{"compound": "BaLaY4O8", "space_group": "Pmn21", "method": "PBEsol", "shear elastic modulus [GPa]": 65, "Young's modulus E [GPa]": 168}
{"compound": "Zr5Ge3O16", "space_group": "C2", "method": "r2SCAN", "shear elastic modulus [GPa]": 79, "Young's modulus E [GPa]": 211}
{"compound": "Ta5C4N", "space_group": "R-3m", "method": "r2SCAN", "shear elastic modulus [GPa]": 202, "Young's modulus E [GPa]": 505}
{"compound": "CoHPO3·H2O", "space_group": "P1", "method": "r2SCAN+U+rVV10", "shear elastic modulus [GPa]": 7, "Young's modulus E [GPa]": 20}
{"compound": "UTaO5", "space_group": "Pbcm", "method": "r2SCAN+U", "shear elastic modulus [GPa]": 77, "Young's modulus E [GPa]": 202}
{"compound": "Pd5Hg", "space_group": "C2/m", "method": "LDA", "shear elastic modulus [GPa]": 51, "Young's modulus E [GPa]": 141}
{"compound": "LuMn23Co24", "space_group": "I4/mmm", "method": "r2SCAN", "shear elastic modulus [GPa]": 108, "Young's modulus E [GPa]": 273}
{"compound": "PtIr2O6", "space_group": "P4_2/mnm", "method": "r2SCAN", "shear elastic modulus [GPa]": 85, "Young's modulus E [GPa]": 232}
{"compound": "Zr4TaGe3", "space_group": "I4/mcm", "method": "r2SCAN", "shear elastic modulus [GPa]": 68, "Young's modulus E [GPa]": 176}
{"compound": "CaThBi2", "space_group": "P4/mmm", "method": "r2SCAN", "shear elastic modulus [GPa]": 28, "Young's modulus E [GPa]": 72}
{"compound": "Ba2Bi2O7", "space_group": "R-3m", "method": "r2SCAN+rVV10", "shear elastic modulus [GPa]": 57, "Young's modulus E [GPa]": 146}
{"compound": "Co12Ni9Te4", "space_group": "Pmm2", "method": "r2SCAN", "shear elastic modulus [GPa]": 61, "Young's modulus E [GPa]": 153}
{"compound": "GeO2", "space_group": "I4/m", "method": "r2SCAN", "shear elastic modulus [GPa]": 90, "Young's modulus E [GPa]": 232, "experimental value": "GeO2 (amorphous): Young's modulus = 43 GPa; GeO2 (amorphous, vitreous): shear modulus = 18.1 GPa (298 K)"}
{"compound": "Tl3V5O14", "space_group": "P31m", "method": "r2SCAN+U+rVV10", "shear elastic modulus [GPa]": 25, "Young's modulus E [GPa]": 65}
{"compound": "KAl5Sb4Te2", "space_group": "I-4m2", "method": "r2SCAN+rVV10", "shear elastic modulus [GPa]": 21, "Young's modulus E [GPa]": 53}
{"compound": "HfFeSn", "space_group": "F-43m", "method": "r2SCAN", "shear elastic modulus [GPa]": 58, "Young's modulus E [GPa]": 148}
{"compound": "BaCd2Te3", "space_group": "Pmn2_1", "method": "r2SCAN+rVV10", "shear elastic modulus [GPa]": 11, "Young's modulus E [GPa]": 30}
{"compound": "Mg15ZnO16", "space_group": "Im-3m", "method": "r2SCAN+rVV10", "shear elastic modulus [GPa]": 133, "Young's modulus E [GPa]": 317}
{"compound": "K3Fe2Co10As36", "space_group": "P1", "method": "r2SCAN", "shear elastic modulus [GPa]": 97, "Young's modulus E [GPa]": 229}
{"compound": "Cu2Ti3Ta2O13", "space_group": "C2/c", "method": "r2SCAN+U", "shear elastic modulus [GPa]": 81, "Young's modulus E [GPa]": 212}
{"compound": "B8SbAs7", "space_group": "F-43m", "method": "r2SCAN", "shear elastic modulus [GPa]": 128, "Young's modulus E [GPa]": 291}
{"compound": "Ni8Cu3ZnGa2Ge5", "space_group": "Amm2", "method": "r2SCAN", "shear elastic modulus [GPa]": 66, "Young's modulus E [GPa]": 174}
{"compound": "BaCaAlTaO6", "space_group": "F-43m", "method": "r2SCAN", "shear elastic modulus [GPa]": 106, "Young's modulus E [GPa]": 266}
{"compound": "BaSc4Ir3Zn", "space_group": "P4/nmm", "method": "PBEsol", "shear elastic modulus [GPa]": 27, "Young's modulus E [GPa]": 67}